* amorphous GaZnO_x (Ga/Zn = 5/1), Ga atom (bonded to 4 O; 3.11 Å from the defect) at interstitial H (charge -1; as H on metal; nearest metals Ga at 1.6 Å, Ga at 1.7 Å, Ga at 2.8 Å, Ga at 3.0 Å and Ga at 3.1 Å): LAK on r2SCAN geometries (remark: such values missed their lab check; a learned potential made the glass; usually not the lowest form at this charge) quadrupole coupling C_Q of ⁷¹Ga 22.8 MHz